Calculated properties

- Cu in Fm-3m, #225, brittle cleavage along a (100) sheet of Mo solutes occupying Cu lattice sites, 1 Mo per 4 primitive in-plane unit cells (planar density 3.92 × 10¹⁴ cm⁻²), electrically neutral cell, fracture plane between layers initially 1.79 Å apart: PBEsol on rescaled r2SCAN geometries (remark: the same calculation in r2SCAN missed its lab check; may be of another magnetic state) change in the relaxed work of separation per Mo atom (its segregation energy from the crystal to the new surface, negative if it embrittles) 0.60 eV, relative change in the relaxed work of separation (from the pure crystal's) 10.4 %
- TiN in Fm-3m, #225, brittle cleavage along a (100) sheet of Mo solutes occupying Ti lattice sites, Mo at 2.79 atoms per nm² = 1 per 4 primitive cells of the plane, no net charge, fracture between atomic planes spaced 2.12 Å, Ti+N-terminated on both sides: RPBE on rescaled r2SCAN geometries (remark: not checked against measurements) change in the relaxed work of separation per Mo atom (its segregation energy from the crystal to the new surface, negative if it embrittles) -0.07 eV, relative change in the relaxed work of separation (from the pure crystal's) -1.6 %, relaxed work of separation (both faces together) 2.01 J/m²